Simulation summary

1. hydroxylated ZnO(10-10) surface of wurtzite with 3.0 terminal OH, 3.0 bridging OH and 3.0 H2O molecules per nm², Si atom (in ClH2Si; bonded to 2 H and Cl, and to O of the surface) of the adsorbed product of the step O-H* + SiH2Cl2 → O-SiH2Cl* + HCl, θ = 0.75 nm⁻²: PBEsol ΔSCF on r2SCAN+rVV10 geometries (remark: not checked against measurements; the product may have lower forms) ΔBE(Si 2p3/2) vs. Si bonded to 2 H and 2 Cl in SiH2Cl2(g) -2.39 eV
2. β-Si3N4(0001) slab terminated by 6.0 NH2 and 6.0 NH per square nanometer of surface, Si atom (in a molecule with no bond to the surface; bonded to H and 3 N) of intact adsorbed SiH(NMe2)3, θ = 0.67 nm⁻²: PBEsol ΔSCF on r2SCAN+rVV10 geometries (remark: not checked against measurements) Si 2p3/2 core-level shift with respect to Si with H and 3 N neighbors in free SiH(NMe2)3 -0.46 eV
3. pristine platinum (111) substrate, Si atom (in SiH2; bonded to 2 H, and to 2 Pt of the surface) of the adsorbed product of the step SiH2Cl* → SiH2* + Cl* (earlier: SiH2Cl2 dissociates at its bond to Cl), θ = 0.94 nm⁻²: PBEsol ΔSCF on r2SCAN+rVV10 geometries (remark: not checked against measurements; the program warned about the relaxation's electronic state; the product may have lower forms) work-function-corrected Si 2p3/2 BE shift (adsorbate-free surface Φ added) relative to Si coordinated by 2 H and 2 Cl in gas-phase SiH2Cl2 -3.49 eV
4. amorphous HfO2 surface at a coverage of 6.7 OH per nm², Si atom (bonded to 2 H, and to 2 O and 2 Hf of the surface) of intact adsorbed SiH2, θ = 0.84 nm⁻²: PBEsol ΔSCF on r2SCAN+rVV10 geometries (remark: not checked against measurements; one small patch, and a learned potential made the glass; at best metastable, as a reacted form is lower; a bond of the surface opens) shift in Si 2p3/2 core ionisation energy relative to silicon attached to 2 H in SiH2 gas -3.38 eV
5. alpha-quartz SiO2(0001) bearing 9.7 geminal silanol groups per square nanometer, Si atom (in Cl5Si2; bonded to 3 Cl and Si) of the adsorbed product of the step O-H* + Si2Cl6 → O-Si(SiCl3)Cl2* + HCl (SiCl3 = trichlorosilyl), θ = 0.70 nm⁻²: PBEsol ΔSCF on r2SCAN+rVV10 geometries (remark: not checked against measurements; the product may have lower forms) BE(Si 2p3/2) − BE(Si 2p3/2, Si bonded to 3 Cl and Si in Si2Cl6 gas) -0.59 eV
6. GaN(0001) with its top Ga layer fully capped by OH and H2O in a 3:1 ratio, Si atom (in C5H16NSi, which has no bond to the surface; bonded to 3 C and N) of reacted SiMe3(NMe2) (turned into C5H16NSi (with H from the slab, with no bond to the surface)), θ = 0.95 nm⁻²: HSE06 ΔSCF on r2SCAN+rVV10 geometries (remark: not checked against measurements; the slab has an unscreened polarization field; the surface is metastable, as it has a lower form; other products may be lower) binding-energy shift ΔEB of the Si 2p3/2 level from that of Si bound to N and 3 C in gaseous (CH3)3SiN(CH3)2 1.20 eV
7. hydroxylated anatase TiO2(001), with 4.7 terminal OH per nm², Si atom (bonded to 2 N and 2 C) of intact adsorbed SiMe2(NMe2)2, coverage 0.78 per nm²: r2SCAN ΔSCF on r2SCAN+rVV10 geometries (remark: not checked against measurements; the real surface's full reconstruction is left out; at best metastable, as a reacted form is lower) Si 2p3/2 core-level shift (CLS) referenced to Si with 2 N and 2 C bonded neighbours in an isolated SiMe2(NMe2)2 molecule 0.19 eV, initial-state part of the Si 2p3/2 shift (relative to Si bonded to 2 N and 2 C in gaseous SiMe2(NMe2)2) 1.27 eV, final-state (screening) part of the Si 2p3/2 shift (relative to Si bonded to 2 N and 2 C in gaseous SiMe2(NMe2)2) -1.08 eV
8. AlN(10-10) with 1 ML of NH2 on Al and 1 ML of H on N (1 ML = one per top-layer atom of that element), Si atom (bonded to 2 H and 2 Cl, and to 2 N of the surface) of intact adsorbed SiH2Cl2, θ = 1.08 nm⁻²: PBEsol ΔSCF on r2SCAN+rVV10 geometries (remark: not checked against measurements; partly dissociated, with a bond stretched by over 18%) ΔBE(Si 2p3/2) vs. Si bonded to 2 H and 2 Cl in SiH2Cl2(g) -3.72 eV